Calculated properties

With DFT-r2SCAN, we obtain for Sr3Al2O5Cl2 (space group P212121) an energy above hull of 0.0 meV/atom, a cohesive energy of 5.65 eV/atom and a density of 3.71 g/cm³.